Simulation summary

Task: estimate the SevenNet-0 (machine-learned potential) result for Cu2NiMoO6 (No. 146).
Answer: lowest optical-branch frequency at the BZ center (negative for an imaginary mode) 67.23 1/cm

Task: estimate the PET-MAD-S 1.6 (machine-learned potential) result for La4In3 (R-3).
Answer: lowest optical-branch frequency at the BZ center (negative for an imaginary mode) 11.28 1/cm

Task: estimate the SevenNet-l3i5 (machine-learned potential) result for TiWO5 (No. 38).
Answer: lowest optical-branch frequency at the BZ center (negative for an imaginary mode) -382.6 1/cm

Q: What does r²SCAN+rVV10 give for tin disulfide (SnS2) (No. 14)?
A: The lowest optical-branch frequency at the BZ center (negative for an imaginary mode) is 17.14 1/cm.

Task: estimate the MACE-MPA-0 (machine-learned potential) result for CaNb2O6 (C2/m).
Answer: lowest optical-branch frequency at the BZ center (negative for an imaginary mode) 123.8 1/cm

Q: What does SevenNet-l3i5 (machine-learned potential) give for MgSc2O4 (No. 64)?
A: The lowest optical-branch frequency at the BZ center (negative for an imaginary mode) is -175.2 1/cm.

Task: estimate the PET-MAD-S 1.6 (machine-learned potential) result for SrMgAg5 (I-4m2).
Answer: lowest optical-branch frequency at the BZ center (negative for an imaginary mode) 67.62 1/cm

Task: estimate the HSE06 result for Sc2InO (No. 166).
Answer: lowest optical-branch frequency at the BZ center (negative for an imaginary mode) 102.8 1/cm

Task: estimate the PET-MAD-S 1.6 (machine-learned potential) result for Rb2Sc2As2S (No. 139).
Answer: lowest optical-branch frequency at the BZ center (negative for an imaginary mode) -40.64 1/cm

Task: estimate the HSE06 result for Mn2NiSn (No. 123).
Answer: lowest optical-branch frequency at the BZ center (negative for an imaginary mode) 91.92 1/cm

Task: estimate the SevenNet-0 (machine-learned potential) result for Li3MgCr2Pd18 (No. 107) (remark: not the ground state).
Answer: lowest optical-branch frequency at the BZ center (negative for an imaginary mode) 34.93 1/cm

Q: What does MACE-MPA-0 (machine-learned potential) give for Ir5CuAl4 (No. 123)?
A: The lowest optical-branch frequency at the BZ center (negative for an imaginary mode) is 61.33 1/cm.

Q: What does HSE06 give for RbNaIrF6 (No. 149)?
A: The lowest optical-branch frequency at the BZ center (negative for an imaginary mode) is -96.37 1/cm.

Task: estimate the EAM (force field) result for Ni2PtAl5 (Imm2).
Answer: lowest optical-branch frequency at the BZ center (negative for an imaginary mode) 94.74 1/cm

Task: estimate the PET-OMAD-S (machine-learned potential) result for AuGaS2 (No. 122).
Answer: lowest optical-branch frequency at the BZ center (negative for an imaginary mode) -36.77 1/cm

Q: What does GGA-PBEsol give for CaZnSb2 (No. 139)?
A: The lowest optical-branch frequency at the BZ center (negative for an imaginary mode) is -43.98 1/cm.

Task: estimate the PET-OMAD-S (machine-learned potential) result for YPd2Zn3 (No. 191).
Answer: lowest optical-branch frequency at the BZ center (negative for an imaginary mode) 81.72 1/cm

Q: What does SevenNet-0 (machine-learned potential) give for RbLi2InF6 (No. 148)?
A: The lowest optical-branch frequency at the BZ center (negative for an imaginary mode) is 52.49 1/cm.

Q: What does GGA-PBEsol give for Cu3HgZn (No. 15)?
A: The lowest optical-branch frequency at the BZ center (negative for an imaginary mode) is 40.07 1/cm.

Task: estimate the LDA result for HfTi3Bi2P2 (P3m1).
Answer: lowest optical-branch frequency at the BZ center (negative for an imaginary mode) 73.09 1/cm

Task: estimate the PET-OMat-S (machine-learned potential) result for Nb4Co3Ni3Ga2 (No. 6).
Answer: lowest optical-branch frequency at the BZ center (negative for an imaginary mode) 63.83 1/cm

Task: estimate the SevenNet-0 (machine-learned potential) result for InSn2TaO6 (No. 225).
Answer: lowest optical-branch frequency at the BZ center (negative for an imaginary mode) -199.7 1/cm

Q: What does GGA-PBEsol give for Zr2FeIr (No. 123)?
A: The lowest optical-branch frequency at the BZ center (negative for an imaginary mode) is 125.0 1/cm.

Q: What does MACE-MPA-0 (machine-learned potential) give for MgVCo4Ga2 (No. 123)?
A: The lowest optical-branch frequency at the BZ center (negative for an imaginary mode) is 129.1 1/cm.

Task: estimate the PET-OMat-S (machine-learned potential) result for TiTa3Co7Cu (No. 156).
Answer: lowest optical-branch frequency at the BZ center (negative for an imaginary mode) -34.72 1/cm

Q: What does EAM (force field) give for Co2PtAl4 (R-3m)?
A: The lowest optical-branch frequency at the BZ center (negative for an imaginary mode) is 79.22 1/cm.

Task: estimate the PET-OMAD-S (machine-learned potential) result for Ge10SiC (No. 8).
Answer: lowest optical-branch frequency at the BZ center (negative for an imaginary mode) 57.72 1/cm

Task: estimate the r²SCAN result for WCu7 (No. 225).
Answer: lowest optical-branch frequency at the BZ center (negative for an imaginary mode) 68.01 1/cm

Task: estimate the GGA-PBEsol result for NbMoB2 (Amm2).
Answer: lowest optical-branch frequency at the BZ center (negative for an imaginary mode) 212.9 1/cm

Q: What does GGA-PBEsol give for Nb8Re (No. 139)?
A: The lowest optical-branch frequency at the BZ center (negative for an imaginary mode) is 107.0 1/cm.

Q: What does SevenNet-0 (machine-learned potential) give for La2MnCo3As4 (No. 115)?
A: The lowest optical-branch frequency at the BZ center (negative for an imaginary mode) is 63.15 1/cm.

Task: estimate the rVV10 result for strontium subnitride (Sr2N) (No. 166).
Answer: lowest optical-branch frequency at the BZ center (negative for an imaginary mode) 98.48 1/cm